Calculated properties

When a neutral Gd vacancy in GdMg2 in Fd-3m (Gd-rich) is calculated with r2SCAN meta-GGA, the energy of formation with atoms fixed at their unrelaxed positions is 2.08 eV.
When KMnS3V in Cmcm is calculated with r2SCAN shifted to the HSE06 gap, the α_direct at λ = 589 nm is 16 per μm.
When Pt3RhSi4 in Pm is calculated with r2SCAN meta-GGA, the EFG asymmetry (Rh) is 0.75.
When ScNbNi2Sn2 in R3m is calculated with r2SCAN with spin–orbit coupling (remark: The undoped crystal's own electrons and holes change the coefficient by 10 μV/K or more up to 10¹⁹ per cm³ at 600 K and up to 10²⁰ at 900 K, and the second set's often at heavier doping and lower temperature too. Those values, of which some even have their sign reversed, hang on the gap, and on giving electrons and holes the same relaxation time. HSE06 gives these bands a gap of 0.60 eV), the thermoelectric power of the undoped crystal at 300 K with density-of-states scattering is -41 μV/K.
We ran r2SCAN meta-GGA on GaLaSnY in Amm2 and found that its AFM–PM transition temperature TN is 83 K.
When Rb2ScNpS4 in P2/m is calculated with r2SCAN+rVV10, the ΔHf is -1.95 eV per atom.
We ran r2SCAN+rVV10 on Br4CsOOs in C2/m and found that its Vzz(Os) is -37.7 ×10²¹ V/m² and its EFG asymmetry (Os) is 0.31.
When Gd_Si in silicon is calculated with HSE06 hybrid DFT (remark: 4f levels left out), the (+1/0) level relative to the valence band maximum is 0.42 eV, the donor ionization energy (+1/0) is 0.73 eV, the acceptor ionization energy (0/-1) is 0.58 eV and the (0/-1) level's depth below the conduction band minimum is 0.57 eV.
When a neutral N vacancy in Ba3CrN3 in P63/m (N-rich) is calculated with r2SCAN meta-GGA, the formation enthalpy is 3.34 eV.
We ran r2SCAN meta-GGA on iridium-193 Mössbauer spectra of Ge4IrPt3 in Pm and found that its Ir quadrupole splitting is -1.05 mm/s, its Vzz(Ir) is -6.09 ×10²¹ V/m² and its EFG asymmetry (Ir) is 0.86.
We ran HSE06 with spin–orbit coupling on holes in the valence band of rhombohedral germanium telluride and found that its 900 K Seebeck coefficient when doped to 1e+18 carriers per cubic centimeter is 110 μV/K.
When Ga3IrRh2 in P4/mmm is calculated with r2SCAN meta-GGA, the Vzz(Ir) is -0.99 ×10²¹ V/m², the EFG asymmetry (Ir) is 0.00, the Ir NQCC (absolute value) is 19.5 MHz and the Ir NQR frequency ν_NQR (highest line) is 9.77 MHz.